Simulation summary

Crystal, Symmetry, Method, Elastic shear modulus [GPa], Young modulus [GPa]
ilmenite-type SnMgO₃, R3̄, r²SCAN, 85, 216
IrSbTe, P2₁3, r²SCAN+rVV10, 91, 224
Fe₂ZnF₈, P4̄, r²SCAN+U, 18, 46
BeMoSiO6, P1, r²SCAN, 35, 83